Within r2SCAN+rVV10, a surface O atom (bonded to Si, and to Si of the adsorbate; 0.3 Å below the adsorbate-free surface's top heavy atom) beside the adsorbed product of the step O-SiMe3* + H2O2 → O-SiMe2(OMe)* + H2O (earlier: SiMe3(NMe2) binds at O-H and loses NMe2 as HNMe2) on silanol-terminated SiO2 (α-cristobalite, (101) face) with 4.9 single ≡Si–OH sites per nm² (areal coverage of 0.61 per square nanometer) (remark: the product may have lower forms) is found to have an O-Si bond distance of 1.60 Å and an O–Si bond length to the adsorbate of 1.63 Å.